crystal; symmetry; method; result
(211)-oriented In2Ti2O7 surface; Fd-3m; DFT (r2SCAN); ionization potential 6.57 eV
CoNi2; Cmcm; phonons alone in PBEsol, with the spins held in order, at 300 K; "electron mean free path due to electron-phonon scattering at 300 K 62.8 nm; phonon-limited electrical resistivity at 300 K 2.29 uOhm cm"